When Ta2TiVC4 (C2/m) is calculated with PET-OMAD-S (machine-learned potential), the softest optical mode frequency at q = 0 (negative if unstable) is 127.0 cm-1.
We ran DFT (PBE) on rutile MoO2 (P42/mnm) and found that its net magnetization is 0.65 μB/atom.